A (103) slab of NiPd5 in P4/mmm was studied in r2SCAN, where its E_surf equals 1.56 J/m^2.

Within r²SCAN+rVV10, a (201) slab of B20Er3Ho3Ta4 in Cmmm is found to have an E_surf of 2.84 J/m^2.

Within r2SCAN, the (311) surface of BaLaAlSnO6 in F-43m is found to have an E_surf of 1.30 J/m^2.

Within r²SCAN+rVV10, HfHgN2 in R-3m is found to have a bulk modulus of 171 GPa.

Within DD-r²SCANH with spin-orbit coupling, AsO5Ta in Cmc21 is found to have an offset of the lowest direct gap above the band gap computed with DD-r²SCANH of 0.00 eV.

TaTe4Tl3 in I-43m was studied in r²SCAN+rVV10, where its bulk modulus equals 22 GPa.

A (001) slab of Hg2O4S3 in P21/m was studied in r²SCAN+rVV10 (remark: the crystal distorts in a learned potential), where its semi-local DFT ionization potential (IP) equals 8.14 eV and its electron affinity at the semilocal level equals 5.90 eV.

Within HSE06, F6O2RuV in Amm2 is found to have a calculated band-gap energy of 2.59 eV.

A (010) slab of GaKOS in Cmcm was studied in r²SCAN+rVV10, where its ionisation energy equals 6.18 eV.

Within r2SCAN, C in an interstitial position (C_i) in GeNi12Sb3 in P4/mmm is found to have a C binding energy (one added atom) of -1.61 eV, a relaxation volume Ω_rel of an interstitial carbon atom of 9.1 Å3 and a C-induced change in net cell magnetic moment (one atom added) of 0.00 μ_B.

Within r²SCAN+rVV10, HfNb12Se25 in Pm is found to have a V/N of 26.4 Å³ per atom.

Within r2SCAN, Ag3NaO4 in Pm-3n is found to have a magnetization M of 0.00 Bohr magnetons per atom.